Relaxed structures from a DFT study of Zr(C2H5)Cp2Cl adsorbed on Al-terminated D023-ZrAl3(110)

They can include metastable forms and reference structures, such as a clean host or a free molecule. Learned potentials proposed many of the starting structures, and made any amorphous part.

A slab (Al110C12ClH15Zr31, net moment 0.7 μB), relaxed in rev-vdW-DF2 with the first 80 atoms held:
169
Lattice="16.5987 0 0 -7.5872 14.7631 0 0 0 30" pbc="T T F"
Al 8.299 0 6
Al 15.389 0.738 6
Al 5.881 1.476 6
Al 12.971 2.215 6
Al 3.462 2.953 6
Al 10.552 3.691 6
Al 1.044 4.429 6
Al 8.134 5.167 6
Al -1.375 5.905 6
Al 5.715 6.643 6
Al -3.794 7.382 6
Al 3.296 8.12 6
Al 10.386 8.858 6
Al 0.878 9.596 6
Al 7.968 10.334 6
Al -1.541 11.072 6
Al 5.549 11.81 6
Al -3.959 12.549 6
Al 3.131 13.287 6
Al -6.378 14.025 6
Al 3.546 0.37 7.417
Zr 10.692 1.2 7.417
Zr 1.07 1.753 7.417
Al 8.216 2.583 7.417
Al -1.292 3.323 7.417
Zr 5.854 4.153 7.417
Zr 12.831 4.705 7.417
Al 3.379 5.535 7.417
Al 10.47 6.275 7.417
Zr 1.017 7.105 7.417
Zr 7.994 7.658 7.417
Al -1.458 8.488 7.417
Al 5.633 9.228 7.417
Zr -3.82 10.058 7.417
Zr 3.157 10.611 7.417
Al 10.303 11.441 7.417
Al 0.796 12.181 7.417
Zr 7.942 13.011 7.417
Zr -1.68 13.563 7.417
Al 5.466 14.393 7.417
Al 8.299 0 8.834
Al 15.389 0.738 8.834
Al 5.881 1.476 8.834
Al 12.971 2.215 8.834
Al 3.462 2.953 8.834
Al 10.552 3.691 8.834
Al 1.044 4.429 8.834
Al 8.134 5.167 8.834
Al -1.375 5.905 8.834
Al 5.715 6.643 8.834
Al -3.794 7.382 8.834
Al 3.296 8.12 8.834
Al 10.386 8.858 8.834
Al 0.878 9.596 8.834
Al 7.968 10.334 8.834
Al -1.541 11.072 8.834
Al 5.549 11.81 8.834
Al -3.959 12.549 8.834
Al 3.131 13.287 8.834
Al -6.378 14.025 8.834
Zr 3.488 0.276 10.25
Al 10.634 1.106 10.25
Al 1.127 1.846 10.25
Zr 8.273 2.676 10.25
Zr -1.349 3.229 10.25
Al 5.797 4.059 10.25
Al 12.889 4.799 10.25
Zr 3.436 5.629 10.25
Zr 10.413 6.182 10.25
Al 0.96 7.012 10.25
Al 8.051 7.752 10.25
Zr -1.401 8.582 10.25
Zr 5.576 9.134 10.25
Al -3.877 9.964 10.25
Al 3.214 10.704 10.25
Zr 10.36 11.534 10.25
Zr 0.738 12.087 10.25
Al 7.885 12.917 10.25
Al -1.623 13.657 10.25
Zr 5.523 14.487 10.25
Al 8.299 0 11.582
Al 5.882 1.474 11.58
Al 3.46 2.95 11.581
Al 1.041 4.43 11.586
Al -1.377 5.906 11.583
Al -3.794 7.382 11.582
Al 10.387 8.857 11.583
Al 7.971 10.336 11.582
Al 5.549 11.81 11.583
Al 3.13 13.288 11.582
Al 15.375 0.748 11.723
Al 12.99 2.203 11.723
Al 10.54 3.698 11.72
Al 8.156 5.156 11.709
Al 5.711 6.645 11.696
Al 3.311 8.111 11.721
Al 0.861 9.604 11.705
Al -1.53 11.066 11.72
Al -3.98 12.562 11.722
Al -6.364 14.017 11.723
Zr 5.859 4.139 13.032
Zr -3.838 10.049 13.049
Zr 3.149 10.622 13.036
Zr -1.681 13.582 13.049
Zr 10.689 1.184 13.05
Zr 1.078 1.769 13.056
Zr 12.845 4.716 13.051
Zr 1.009 7.111 13.057
Zr 8 7.657 13.055
Zr 7.932 12.998 13.055
Al 3.498 0.302 13.413
Al 8.27 2.652 13.393
Al -1.332 3.252 13.412
Al 10.433 6.198 13.389
Al -1.429 8.565 13.382
Al 10.342 11.515 13.412
Al 0.738 12.111 13.391
Al 5.511 14.465 13.411
Al 3.469 5.692 13.48
Al 5.533 9.077 13.469
Al 8.298 0 14.231
Al 5.883 1.489 14.228
Al 3.47 2.979 14.224
Al 1.064 4.448 14.232
Al -1.364 5.914 14.231
Al -3.796 7.383 14.233
Al 10.375 8.853 14.232
Al 7.947 10.325 14.222
Al 5.537 11.788 14.221
Al 3.126 13.273 14.228
Al 10.553 3.69 14.545
Al 8.181 5.141 14.518
Al 0.819 9.621 14.497
Al -1.548 11.075 14.539
Al 15.376 0.748 14.555
Al 12.985 2.206 14.555
Al 5.791 6.568 14.624
Al -3.976 12.559 14.554
Al -6.367 14.018 14.556
Al 3.22 8.187 14.743
H 4.529 8.611 16.744
C 3.445 8.397 16.809
H 2.859 10.485 16.911
Cl 5.785 6.061 17.005
H 3.188 7.379 17.147
H 7.667 8.476 17.237
H 1.531 9.349 17.202
H 5.799 10.4 17.201
C 2.605 9.528 17.395
C 7.122 8.846 18.104
C 6.124 9.848 18.082
H 3.026 5.209 18.462
H 2.711 9.668 18.486
Zr 4.975 7.681 18.804
C 3.378 5.821 19.291
H 1.837 7.445 19.411
C 7.255 8.378 19.441
C 5.619 10.01 19.403
H 4.865 10.729 19.717
C 2.753 6.997 19.789
H 7.959 7.625 19.788
H 5.241 4.75 19.936
C 4.55 5.579 20.066
C 6.337 9.115 20.247
C 3.542 7.493 20.857
C 4.647 6.611 21.032
H 6.222 9.032 21.325
H 3.335 8.385 21.443
H 5.43 6.707 21.78

A slab (Al110C12ClH15Zr31), relaxed in rev-vdW-DF2 with the first 80 atoms held:
169
Lattice="16.5987 0 0 -7.5872 14.7631 0 0 0 30" pbc="T T F"
Al 8.299 0 6
Al 15.389 0.738 6
Al 5.881 1.476 6
Al 12.971 2.215 6
Al 3.462 2.953 6
Al 10.552 3.691 6
Al 1.044 4.429 6
Al 8.134 5.167 6
Al -1.375 5.905 6
Al 5.715 6.643 6
Al -3.794 7.382 6
Al 3.296 8.12 6
Al 10.386 8.858 6
Al 0.878 9.596 6
Al 7.968 10.334 6
Al -1.541 11.072 6
Al 5.549 11.81 6
Al -3.959 12.549 6
Al 3.131 13.287 6
Al -6.378 14.025 6
Al 3.546 0.37 7.417
Zr 10.692 1.2 7.417
Zr 1.07 1.753 7.417
Al 8.216 2.583 7.417
Al -1.292 3.323 7.417
Zr 5.854 4.153 7.417
Zr 12.831 4.705 7.417
Al 3.379 5.535 7.417
Al 10.47 6.275 7.417
Zr 1.017 7.105 7.417
Zr 7.994 7.658 7.417
Al -1.458 8.488 7.417
Al 5.633 9.228 7.417
Zr -3.82 10.058 7.417
Zr 3.157 10.611 7.417
Al 10.303 11.441 7.417
Al 0.796 12.181 7.417
Zr 7.942 13.011 7.417
Zr -1.68 13.563 7.417
Al 5.466 14.393 7.417
Al 8.299 0 8.834
Al 15.389 0.738 8.834
Al 5.881 1.476 8.834
Al 12.971 2.215 8.834
Al 3.462 2.953 8.834
Al 10.552 3.691 8.834
Al 1.044 4.429 8.834
Al 8.134 5.167 8.834
Al -1.375 5.905 8.834
Al 5.715 6.643 8.834
Al -3.794 7.382 8.834
Al 3.296 8.12 8.834
Al 10.386 8.858 8.834
Al 0.878 9.596 8.834
Al 7.968 10.334 8.834
Al -1.541 11.072 8.834
Al 5.549 11.81 8.834
Al -3.959 12.549 8.834
Al 3.131 13.287 8.834
Al -6.378 14.025 8.834
Zr 3.488 0.276 10.25
Al 10.634 1.106 10.25
Al 1.127 1.846 10.25
Zr 8.273 2.676 10.25
Zr -1.349 3.229 10.25
Al 5.797 4.059 10.25
Al 12.889 4.799 10.25
Zr 3.436 5.629 10.25
Zr 10.413 6.182 10.25
Al 0.96 7.012 10.25
Al 8.051 7.752 10.25
Zr -1.401 8.582 10.25
Zr 5.576 9.134 10.25
Al -3.877 9.964 10.25
Al 3.214 10.704 10.25
Zr 10.36 11.534 10.25
Zr 0.738 12.087 10.25
Al 7.885 12.917 10.25
Al -1.623 13.657 10.25
Zr 5.523 14.487 10.25
Al 8.3 -0.001 11.584
Al 5.882 1.475 11.581
Al 3.461 2.948 11.582
Al 1.043 4.429 11.581
Al -1.377 5.906 11.58
Al -3.793 7.382 11.584
Al 10.388 8.857 11.581
Al 7.971 10.338 11.582
Al 5.549 11.812 11.585
Al 3.129 13.288 11.58
Al 15.373 0.748 11.721
Al 12.988 2.204 11.722
Al 10.537 3.7 11.721
Al 8.155 5.154 11.719
Al 5.711 6.646 11.7
Al 3.31 8.111 11.709
Al 0.862 9.605 11.714
Al -1.525 11.063 11.721
Al -3.977 12.559 11.722
Al -6.363 14.015 11.721
Zr 5.848 4.135 13.047
Zr 8.008 7.672 13.046
Zr 3.161 10.618 13.048
Zr 10.686 1.189 13.052
Zr 1.075 1.762 13.052
Zr 12.838 4.715 13.052
Zr 1.014 7.099 13.051
Zr -3.829 10.047 13.052
Zr 7.935 13.001 13.053
Zr -1.675 13.576 13.051
Al 3.498 0.294 13.407
Al 8.264 2.658 13.404
Al -1.34 3.243 13.409
Al 10.425 6.198 13.404
Al -1.415 8.562 13.387
Al 5.564 9.127 13.448
Al 10.349 11.517 13.408
Al 0.748 12.107 13.391
Al 5.513 14.471 13.407
Al 3.439 5.646 13.457
Al 5.881 1.476 14.232
Al 3.459 2.958 14.228
Al 1.049 4.428 14.223
Al -1.373 5.905 14.224
Al -3.792 7.381 14.235
Al 10.387 8.858 14.233
Al 7.961 10.334 14.229
Al 5.548 11.804 14.232
Al 3.132 13.285 14.225
Al 0.713 14.761 14.235
Al 5.754 6.622 14.5
Al 0.855 9.607 14.513
Al -1.534 11.069 14.544
Al 15.375 0.746 14.556
Al 12.981 2.207 14.558
Al 10.544 3.696 14.555
Al 8.154 5.155 14.551
Al 3.272 8.142 14.637
Al -3.97 12.556 14.558
Al -6.366 14.017 14.557
H 0.765 6.716 16.653
H 2.72 11.144 16.664
H -0.869 8.811 17.049
Cl 3.579 8.025 17.118
H 0.154 11.265 17.45
C 0.433 7.084 17.624
C 2.37 11.136 17.697
C -0.41 8.207 17.832
C 1.015 11.179 18.111
Zr 1.825 8.892 18.727
C 0.802 6.568 18.889
H 4.267 10.94 18.859
C 3.183 11.025 18.853
H 1.467 5.724 19.061
C -0.572 8.372 19.237
C 0.994 11.106 19.533
H -1.19 9.122 19.722
H 4.99 8.493 19.77
C 0.18 7.361 19.889
C 2.334 11.017 19.99
H 0.109 11.146 20.163
H 2.946 7.079 20.454
C 2.973 8.177 20.584
C 4.433 8.625 20.711
H 0.265 7.217 20.962
H 4.528 9.682 21
H 2.65 10.958 21.027
H 4.966 8.038 21.479
H 2.427 8.375 21.523

A slab (Al110C12ClH15Zr31, net moment 0.6 μB), relaxed in rev-vdW-DF2 with the first 80 atoms held:
169
Lattice="16.5987 0 0 -7.5872 14.7631 0 0 0 30" pbc="T T F"
Al 8.299 0 6
Al 15.389 0.738 6
Al 5.881 1.476 6
Al 12.971 2.215 6
Al 3.462 2.953 6
Al 10.552 3.691 6
Al 1.044 4.429 6
Al 8.134 5.167 6
Al -1.375 5.905 6
Al 5.715 6.643 6
Al -3.794 7.382 6
Al 3.296 8.12 6
Al 10.386 8.858 6
Al 0.878 9.596 6
Al 7.968 10.334 6
Al -1.541 11.072 6
Al 5.549 11.81 6
Al -3.959 12.549 6
Al 3.131 13.287 6
Al -6.378 14.025 6
Al 3.546 0.37 7.417
Zr 10.692 1.2 7.417
Zr 1.07 1.753 7.417
Al 8.216 2.583 7.417
Al -1.292 3.323 7.417
Zr 5.854 4.153 7.417
Zr 12.831 4.705 7.417
Al 3.379 5.535 7.417
Al 10.47 6.275 7.417
Zr 1.017 7.105 7.417
Zr 7.994 7.658 7.417
Al -1.458 8.488 7.417
Al 5.633 9.228 7.417
Zr -3.82 10.058 7.417
Zr 3.157 10.611 7.417
Al 10.303 11.441 7.417
Al 0.796 12.181 7.417
Zr 7.942 13.011 7.417
Zr -1.68 13.563 7.417
Al 5.466 14.393 7.417
Al 8.299 0 8.834
Al 15.389 0.738 8.834
Al 5.881 1.476 8.834
Al 12.971 2.215 8.834
Al 3.462 2.953 8.834
Al 10.552 3.691 8.834
Al 1.044 4.429 8.834
Al 8.134 5.167 8.834
Al -1.375 5.905 8.834
Al 5.715 6.643 8.834
Al -3.794 7.382 8.834
Al 3.296 8.12 8.834
Al 10.386 8.858 8.834
Al 0.878 9.596 8.834
Al 7.968 10.334 8.834
Al -1.541 11.072 8.834
Al 5.549 11.81 8.834
Al -3.959 12.549 8.834
Al 3.131 13.287 8.834
Al -6.378 14.025 8.834
Zr 3.488 0.276 10.25
Al 10.634 1.106 10.25
Al 1.127 1.846 10.25
Zr 8.273 2.676 10.25
Zr -1.349 3.229 10.25
Al 5.797 4.059 10.25
Al 12.889 4.799 10.25
Zr 3.436 5.629 10.25
Zr 10.413 6.182 10.25
Al 0.96 7.012 10.25
Al 8.051 7.752 10.25
Zr -1.401 8.582 10.25
Zr 5.576 9.134 10.25
Al -3.877 9.964 10.25
Al 3.214 10.704 10.25
Zr 10.36 11.534 10.25
Zr 0.738 12.087 10.25
Al 7.885 12.917 10.25
Al -1.623 13.657 10.25
Zr 5.523 14.487 10.25
Al 8.303 -0.001 11.582
Al 5.884 1.474 11.556
Al 1.042 4.425 11.56
Al -1.379 5.904 11.579
Al -3.796 7.383 11.582
Al 10.387 8.858 11.584
Al 7.971 10.333 11.583
Al 5.552 11.812 11.581
Al 3.131 13.285 11.581
Al 15.376 0.748 11.72
Al 12.988 2.204 11.721
Al 3.462 2.956 11.651
Al 10.539 3.698 11.719
Al 8.153 5.159 11.714
Al 5.701 6.649 11.707
Al 3.298 8.116 11.693
Al 0.856 9.61 11.719
Al -1.527 11.064 11.72
Al -3.978 12.563 11.725
Al -6.36 14.022 11.723
Zr 10.694 1.184 13.05
Zr 5.87 4.136 13.022
Zr 0.998 7.093 13.043
Zr 3.165 10.623 13.046
Zr 1.071 1.774 13.052
Zr 12.835 4.717 13.05
Zr 7.993 7.657 13.063
Zr -3.829 10.052 13.051
Zr 7.939 13.001 13.054
Zr -1.671 13.571 13.051
Al 3.515 0.347 13.421
Al 8.285 2.661 13.388
Al -1.351 3.245 13.398
Al 3.433 5.587 13.378
Al 10.423 6.198 13.399
Al -1.418 8.568 13.404
Al 10.351 11.522 13.414
Al 0.75 12.103 13.403
Al 5.518 14.468 13.411
Al 5.566 9.099 13.476
Al 5.918 1.478 14.177
Al 1.013 4.432 14.185
Al -1.387 5.913 14.23
Al 12.798 7.385 14.231
Al 10.379 8.857 14.231
Al 7.959 10.327 14.23
Al 5.553 11.8 14.225
Al 3.134 13.284 14.231
Al 0.722 14.759 14.231
Al 3.478 2.995 14.46
Al 8.151 5.149 14.533
Al 3.248 8.122 14.484
Al 15.386 0.752 14.556
Al 12.981 2.208 14.557
Al 10.548 3.693 14.554
Al 5.706 6.562 14.627
Al 0.858 9.607 14.555
Al -1.533 11.067 14.557
Al -3.969 12.568 14.557
Al -6.353 14.034 14.554
C 3.606 3.183 16.549
H 4.708 3.26 16.563
H 3.074 4.147 16.642
H 3.466 1.044 16.884
H 1.918 1.889 16.962
H 7.069 3.357 16.975
Cl 5.236 6.558 17.037
C 2.983 1.971 17.237
H 2.283 6.746 17.925
C 6.757 3.472 18.013
H 1.333 4.251 18.241
H 3.042 1.967 18.341
H 5.625 1.575 18.418
Zr 4.561 4.582 18.53
H 7.625 5.458 18.567
C 2.526 6.072 18.744
C 5.994 2.535 18.772
C 7.061 4.575 18.856
C 2.033 4.755 18.905
C 3.413 6.35 19.825
H 3.941 7.285 19.994
C 5.812 3.073 20.069
C 2.62 4.197 20.069
C 6.469 4.338 20.119
H 2.431 3.204 20.468
C 3.462 5.191 20.648
H 5.274 2.6 20.887
H 6.523 4.999 20.981
H 4.022 5.088 21.573

A slab (Al110C12ClH15Zr31), relaxed in rev-vdW-DF2 with the first 80 atoms held:
169
Lattice="16.5987 0 0 -7.5872 14.7631 0 0 0 30" pbc="T T F"
Al 8.299 0 6
Al 15.389 0.738 6
Al 5.881 1.476 6
Al 12.971 2.215 6
Al 3.462 2.953 6
Al 10.552 3.691 6
Al 1.044 4.429 6
Al 8.134 5.167 6
Al -1.375 5.905 6
Al 5.715 6.643 6
Al -3.794 7.382 6
Al 3.296 8.12 6
Al 10.386 8.858 6
Al 0.878 9.596 6
Al 7.968 10.334 6
Al -1.541 11.072 6
Al 5.549 11.81 6
Al -3.959 12.549 6
Al 3.131 13.287 6
Al -6.378 14.025 6
Al 3.546 0.37 7.417
Zr 10.692 1.2 7.417
Zr 1.07 1.753 7.417
Al 8.216 2.583 7.417
Al -1.292 3.323 7.417
Zr 5.854 4.153 7.417
Zr 12.831 4.705 7.417
Al 3.379 5.535 7.417
Al 10.47 6.275 7.417
Zr 1.017 7.105 7.417
Zr 7.994 7.658 7.417
Al -1.458 8.488 7.417
Al 5.633 9.228 7.417
Zr -3.82 10.058 7.417
Zr 3.157 10.611 7.417
Al 10.303 11.441 7.417
Al 0.796 12.181 7.417
Zr 7.942 13.011 7.417
Zr -1.68 13.563 7.417
Al 5.466 14.393 7.417
Al 8.299 0 8.834
Al 15.389 0.738 8.834
Al 5.881 1.476 8.834
Al 12.971 2.215 8.834
Al 3.462 2.953 8.834
Al 10.552 3.691 8.834
Al 1.044 4.429 8.834
Al 8.134 5.167 8.834
Al -1.375 5.905 8.834
Al 5.715 6.643 8.834
Al -3.794 7.382 8.834
Al 3.296 8.12 8.834
Al 10.386 8.858 8.834
Al 0.878 9.596 8.834
Al 7.968 10.334 8.834
Al -1.541 11.072 8.834
Al 5.549 11.81 8.834
Al -3.959 12.549 8.834
Al 3.131 13.287 8.834
Al -6.378 14.025 8.834
Zr 3.488 0.276 10.25
Al 10.634 1.106 10.25
Al 1.127 1.846 10.25
Zr 8.273 2.676 10.25
Zr -1.349 3.229 10.25
Al 5.797 4.059 10.25
Al 12.889 4.799 10.25
Zr 3.436 5.629 10.25
Zr 10.413 6.182 10.25
Al 0.96 7.012 10.25
Al 8.051 7.752 10.25
Zr -1.401 8.582 10.25
Zr 5.576 9.134 10.25
Al -3.877 9.964 10.25
Al 3.214 10.704 10.25
Zr 10.36 11.534 10.25
Zr 0.738 12.087 10.25
Al 7.885 12.917 10.25
Al -1.623 13.657 10.25
Zr 5.523 14.487 10.25
Al 8.3 -0.001 11.584
Al 5.878 1.473 11.582
Al 3.461 2.953 11.582
Al 1.043 4.429 11.585
Al -1.373 5.904 11.583
Al -3.793 7.381 11.584
Al 10.388 8.862 11.582
Al 7.967 10.335 11.581
Al 5.549 11.811 11.584
Al 3.132 13.286 11.579
Al 15.373 0.748 11.721
Al 12.985 2.205 11.71
Al 10.538 3.7 11.708
Al 8.138 5.164 11.701
Al 5.694 6.656 11.72
Al 3.311 8.11 11.721
Al 0.861 9.606 11.722
Al -1.525 11.062 11.721
Al -3.975 12.558 11.721
Al -6.36 14.014 11.722
Zr 10.688 1.193 13.048
Zr 5.842 4.139 13.047
Zr 12.836 4.711 13.047
Zr 8 7.676 13.046
Zr 1.079 1.762 13.052
Zr 1.01 7.094 13.053
Zr -3.825 10.047 13.053
Zr 3.163 10.621 13.052
Zr 7.937 12.998 13.052
Zr -1.673 13.572 13.053
Al 3.5 0.293 13.408
Al -1.335 3.247 13.377
Al 3.423 5.612 13.405
Al -1.411 8.564 13.408
Al 5.584 9.152 13.404
Al 10.351 11.516 13.408
Al 0.747 12.101 13.409
Al 5.513 14.464 13.386
Al 8.288 2.687 13.459
Al 10.412 6.166 13.45
Al 8.301 0.006 14.23
Al 5.888 1.476 14.228
Al 3.462 2.952 14.233
Al 1.04 4.429 14.236
Al -1.38 5.903 14.23
Al 12.8 7.376 14.23
Al 10.39 8.851 14.229
Al 7.968 10.334 14.232
Al 5.548 11.812 14.235
Al 3.129 13.287 14.223
Al 15.382 0.744 14.546
Al 12.992 2.196 14.505
Al 8.099 5.19 14.503
Al 10.589 3.675 14.641
Al 5.695 6.655 14.551
Al 3.305 8.114 14.555
Al 0.867 9.601 14.558
Al -1.528 11.063 14.556
Al -3.971 12.555 14.557
Al -6.367 14.018 14.559
H 11.069 0.675 16.58
H 14.383 3.521 16.604
Cl 10.401 3.858 17.107
H 13.598 0.358 17.423
H 12.972 5.636 17.493
C 11.392 0.64 17.62
C 14.169 3.752 17.647
C 12.729 0.493 18.066
C 13.436 4.878 18.12
H 9.487 0.962 18.741
H 15.189 2.095 18.742
Zr 12.087 2.82 18.704
C 10.562 0.793 18.758
C 14.595 3.005 18.773
C 12.721 0.54 19.49
C 13.413 4.821 19.533
C 11.38 0.721 19.916
C 14.115 3.655 19.94
H 13.588 0.441 20.14
H 10.723 4.61 20.185
H 12.93 5.535 20.194
H 9.936 3.042 20.411
C 10.905 3.565 20.508
H 11.04 0.788 20.945
H 14.264 3.326 20.966
C 11.362 3.55 21.963
H 12.271 4.152 22.114
H 11.593 2.53 22.313
H 10.596 3.955 22.647
